Calculated properties

At the DFT (r2SCAN) level, rhombohedral Li$_{2}$InAl (R$\bar{3}$m) shows a width of the energy window where the principal components of Re ε differ in sign of 0.00 eV, a C* value in CIELAB colour space of 4, a lightness in CIE L*a*b* colour space of 83, a red–green coordinate a* of 1, a b* value of -4 and a minimum principal-axis plasma energy ħω_p,min of 2.51 eV.

At the DFT (r2SCAN) level, TaNb3S8 (P-6m2) shows a width of the energy window where the principal components of Re ε differ in sign of 0.43 eV, a C* value in CIELAB colour space of 11, a lightness in CIE L*a*b* colour space of 57, a red–green coordinate a* of 1, a b* value of -11 and a minimum principal-axis plasma energy ħω_p,min of 1.05 eV.

At the DFT (r2SCAN) level, rhombohedral Y$_{8}$AuP$_{3}$S$_{4}$ (R$\bar{3}$m) shows a width of the energy window where the principal components of Re ε differ in sign of 0.00 eV, a C* value in CIELAB colour space of 6, a lightness in CIE L*a*b* colour space of 57, a red–green coordinate a* of 4, a b* value of -5 and a minimum principal-axis plasma energy ħω_p,min of 2.24 eV.

According to r2SCAN+rVV10, tetragonal Si$_{3}$C (P$\bar{4}$m2) has a width of the energy window where the principal components of Re ε differ in sign of 0.00 eV, a C* value in CIELAB colour space of 5, a lightness in CIE L*a*b* colour space of 62, a red–green coordinate a* of 1, a b* value of -5 and a minimum principal-axis plasma energy ħω_p,min of 1.20 eV.